Computed values

Within HSE, ordered AlAs0.5P0.25Sb0.25 (I-4) (remark: without LO-TO splitting) is found to have a highest-frequency Γ mode without LO–TO splitting of 398 1/cm. Within r²SCAN, InAl2 (C2/m) (remark: without LO-TO splitting) is found to have a highest-frequency Γ mode without LO–TO splitting of 285 1/cm. AuCuGa2O4 (P-6m2) (same cell size and shape as AgCuGa2O4) was studied in r²SCAN (remark: without LO-TO splitting), where its highest-frequency Γ mode without LO–TO splitting equals 740 1/cm. L12 PtAu3 (Pm-3m) was studied in EAM (force field) (remark: without LO-TO splitting), where its highest-frequency Γ mode without LO–TO splitting equals 131 1/cm. Within r2SCAN+D4, Mg2C (Fm-3m) (remark: without LO-TO splitting) is found to have a highest-frequency Γ mode without LO–TO splitting of 420 1/cm. Y3GaO6 (Cmc21) (at 12 GPa) was studied in GGA-PBEsol (remark: without LO-TO splitting), where its highest-frequency Γ mode without LO–TO splitting equals 699 1/cm. Within optPBE-vdW, LiThNTe (R-3m) (remark: without LO-TO splitting) is found to have a highest-frequency Γ mode without LO–TO splitting of 549 1/cm. Within vdW-DF3-opt2, In2ZrF6 (P-3m1) (remark: without LO-TO splitting) is found to have a highest-frequency Γ mode without LO–TO splitting of 552 1/cm. WPt5 (R32) was studied in SevenNet-0 (machine-learned potential) (remark: without LO-TO splitting), where its highest-frequency Γ mode without LO–TO splitting equals 121 1/cm. La3ZnCd2 (P4/mmm) was studied in r²SCAN (remark: without LO-TO splitting), where its highest-frequency Γ mode without LO–TO splitting equals 112 1/cm. Within MEAM (force field), B2 TiCo (Pm-3m) (remark: without LO-TO splitting) is found to have a highest-frequency Γ mode without LO–TO splitting of 307 1/cm. Within GGA-PBEsol, Mg4Te3O (P-43m) (remark: without LO-TO splitting) is found to have a highest-frequency Γ mode without LO–TO splitting of 394 1/cm.